DFT results

| crystal | symmetry | system | method | result |
|---|---|---|---|---|
| AsCaClZn | R-3m | 2D slab, 2L | r2SCAN+D4 | electron affinity χ 3.72 eV |
| AcO3Sc | R-3c | neutral actinium vacancy defect, 40-atom supercell | optB88-vdW | net spin magnetization integrated over the cell 2.927 Bohr magnetons; maximum local spin moment 0.171 Bohr magnetons |